First-principles data

According to r2SCAN meta-GGA, Pd2Cu9Au (space group P4/mmm) has a plasma frequency of 6.55 eV, an rms electron group velocity at EF of 8.39 ×10⁵ m/s, a figure of merit ρ0λ of 10.4 ×10⁻¹⁶ Ω m², a minimum unscreened plasma frequency of 6.52 eV, a maximum plasma frequency of 6.56 eV and a ρ0λ along the best axis of 10.3 ×10⁻¹⁶ Ω m².